{"compound": "Cs2BeGeTe4", "space_group": "Cc", "method": "r2SCAN+rVV10", "lattice thermal conductivity along the a axis at room temperature from the Boltzmann transport equation with r2SCAN [W/(m K)]": 0.61, "lattice contribution to the thermal conductivity along b at room temperature (Boltzmann transport, r2SCAN meta-GGA) [W/(m K)]": 0.63, "c-axis lattice thermal conductivity at room temperature from the Boltzmann transport equation with r2SCAN [W/(m K)]": 0.25, "phonon mean free path at 50% cumulative lattice thermal conductivity at room temperature (BTE, r2SCAN) [nm]": 19.8, "r2SCAN-BTE orientationally averaged lattice thermal conductivity at room temperature in the isotopically pure limit [W/(m K)]": 0.50, "Γ_4ph/Γ_total of heat-carrying phonons at room temperature (r2SCAN, BTE) [%]": 10.2}
{"compound": "BePt4S5", "space_group": "I-4m2", "method": "r2SCAN", "magnetization M [Bohr magnetons per atom]": 0.00}